| Crystal | Space group | System | Method | Remark | Result |
|---|---|---|---|---|---|
| Sc2H2ClBr3 | P3m1, trigonal | Se_Br center (site 3 of 3), substituted fraction x = 1/12 | HSE06+D3(BJ) | doubtful: the cells may be in different spin or electronic states, so their differences needn't come from the stated change | computed widest DOS gap near the Fermi level EF 3.163 eV; computed energy gap between occupied and unoccupied states 0.000 eV; total magnetization of the cell 0.500 μB; largest local magnetic moment (spin contribution) 0.240 μB |
| Ba2AgCu | P21/m, monoclinic | - | DFT-PBEsol | - | bulk elastic modulus 22 GPa |
| CoIn8 | P31m | Pb substituting for In (next to 9 In), 1 in 24 | DFT (LDA) | doubtful: it includes the strain energy of another functional's geometry | substitution energy E_sub 0.1 eV |
| TaNbW2Co8 | P3m1 | neutral W vacancy (next to 12 Co, 1 Nb and 3 Ta), 36-atom cell, from the pure elements | DFT (r2SCAN) | doubtful: the cells may be in different spin or electronic states, so their differences needn't come from the stated change | formation energy E_f -1.4 eV |